Calculated properties

Compound; Case; Method; Remark; Shortest bond length O-Al [Å]; Longest bond length O-Al [Å]; Bond length O-Zr (to the adsorbate) [Å]
hydroxylated α-Al2O3(0001), with 15.3 bridging OH per nm²; "surface O atom (bonded to 2 Al, and to Zr of the adsorbate; level with the adsorbate-free surface's top heavy atom; one of 2 alike) beside the adsorbed product of the step O-H* + O-Zr(NMe2)3* → (O)2Zr(NMe2)2* + HNMe2 (earlier: Zr(NMe2)4 binds at O-H and loses NMe2 as HNMe2), coverage 0.73 per nm²"; r²SCAN+rVV10; the product may have lower forms; 1.79; 1.94; 1.94